r2SCAN+rVV10 run on (111) surface of silicon with every outermost atom terminated by a single hydrogen atom, etch step (*Si)3Si(OCH3) + H2O(g) → (*Si)2Si(OCH3)(OH) + *SiH (H2O breaking the Si-Si back bond), A_cell = 1.15 nm² finished: Si-O distance at the transition state (a bond that the reaction forms) = 1.82 Å, Si-H distance at the transition state (a bond that the reaction forms) = 1.82 Å, O-H distance at the transition state (a bond that the reaction breaks) = 1.13 Å, Si-Si distance at the transition state (a bond that the reaction breaks) = 3.11 Å, lower bound on the transition state's imaginary frequency = 647 cm-1
r2SCAN+rVV10 run on β-Si3N4(0001) slab capped with 6.0 OH/nm² and 6.0 NH/nm², etch step (*N)2Si(OH)2 + H2O(g) + H2O(g) → (*N)Si(OH)3 + *NH + H2O(g) (H2O breaking the Si-N back bond, with a second H2O as the proton's relay; once the site has reacted with 1 H2O; the site also has a dative bond to *NH2), A_cell = 1.50 nm² (remark: the saddle covers only part of the step; the surface is metastable, as it has a lower form) finished: Si-O distance at the transition state (a bond that the reaction forms) = 1.86 Å, O-H distance at the transition state (a bond that the reaction forms) = 1.08 Å, N-H distance at the transition state (a bond that the reaction forms) = 1.36 Å, O-H distance at the transition state (a bond that the reaction breaks, shorter of two) = 1.20 Å, O-H distance at the transition state (a bond that the reaction breaks, longer of two) = 1.37 Å, Si-N distance at the transition state (a bond that the reaction breaks) = 2.02 Å